Calculated properties

compound, space group, case, functional, remark, result
In6Cd3Mg2, #12, -, MS2, -, average volume per atom 23 Å3/atom
CuPS, #62, -, HSE06 hybrid DFT, -, average volume per atom 18 Å3/atom
Pt2Bi2O7, #227, -, G0W0@r²SCAN (with r²SCAN's spin-orbit coupling added), -, minimum vertical band gap from one-shot GW with spin-orbit coupling 1.81 eV; computed minimum direct gap minus fundamental gap from G0W0 with spin-orbit coupling 0.13 eV
InCdPS, #160, vanadium incorporated on the In sublattice, "r²SCAN+rVV10, against HSE06's band edges", -, donor level below the CBM 1.25 eV; energy separation between the deepest defect level and the nearest band edge 0.33 eV; defect emission peak energy 1.00 eV; classical carrier capture barrier ΔE_b 1.03 eV
Sr4Mg3BeCo4P8O32, #1, -, r²SCAN+U, -, bulk modulus 90 GPa
Cu2In2TeS3, C2, -, r2SCAN meta-GGA, -, ΔH_f -0.5 eV per atom
Au3K2CsSb2, #166, -, r²SCAN+rVV10, -, density ρ 6.98 g/cm^3; decomposition energy (negative if stable) -18 meV/atom; crystal binding energy relative to isolated atoms 3.00 eV per atom
KSbS2, #15, -, r2SCAN meta-GGA, -, bulk modulus 19 GPa
NbPt, Pmma, -, r2SCAN meta-GGA, -, shear modulus 106 GPa; E 277 GPa
ScZr2N3, Immm, -, DFT (PBEsol), -, bulk modulus 252 GPa
stannite-type CdCu2SiTe4(001) surface, -, -, the study of adsorption in HSE06 (starting from r²SCAN's structures), at this coverage, adsorption energy E_ads of H at the HSE06 level 1.04 eV
Rh2PdSe4, #12, -, r2SCAN meta-GGA, -, density ρ 7.73 g/cm^3; decomposition energy (negative if stable) 46 meV/atom; crystal binding energy relative to isolated atoms 4.02 eV per atom; electronic density of states at the Fermi level N(E_F) 0.52 per eV per atom
Hf3CN2, #71, -, RPBE, -, ΔE_ads(CO) at the RPBE level -0.544 eV
Bi3OTe3, P63/m, (12-31) surface, r²SCAN+rVV10, -, workfunction 4.2 eV
ZnDyRbTe3, #63, -, HSE06 hybrid DFT, 4f levels left out, computed direct band gap 2.12 eV; computed band gap with SOC 1.89 eV
AcTe, Fm-3m, -, r²SCANh, -, net magnetization 0.0 Bohr magnetons per atom
Ti3GeO8, #21, neutral O vacancy defect, HSE06 hybrid DFT, -, change in net magnetic moment per vacancy 0.00 μ_B
SnSi7, P-43m, -, r²SCAN+rVV10, -, ΔH_f 0.1 eV per atom
AlNa3P2, #72, -, HSE06 hybrid DFT, -, net magnetization 0.0 Bohr magnetons per atom
Ge2Te3, #162, -, r²SCANh, -, net magnetization 0.0 Bohr magnetons per atom
Sc3TlN2, #194, -, r2SCAN meta-GGA, -, density ρ 6.68 g/cm^3; decomposition energy (negative if stable) 1 meV/atom; crystal binding energy relative to isolated atoms 5.55 eV per atom; electronic density of states at the Fermi level N(E_F) 0.31 per eV per atom
ZnSbO2Cl, #11, "bands: hse06, direction: fastest, kelvin: 300, field: 100, length: 50", ensemble Monte Carlo (on r²SCAN's valleys corrected by HSE06), -, transient electron drift velocity averaged over the initial 50 nm at 100 kV/cm 0.38 10⁷ cm/s; MC-simulated electron mobility μ_n along the applied field 45 cm² V⁻¹ s⁻¹
CuCa3Si2(101) surface, #62, -, r²SCAN+rVV10, -, γ_surf 0.7 J/m^2
Al2Co, #227, -, r2SCAN meta-GGA, -, net magnetization 0.0 Bohr magnetons per atom